Computed values

monoclinic NiMn3F8 (P2/m, monoclinic) was studied in PBEsol, where its E_form equals -2.12 eV per atom.
monoclinic ZnMnO2 (Pm, monoclinic) (in the unit cell of CoZnO2) was studied in PBEsol, where its net magnetic moment μ equals 0.00 μB/atom.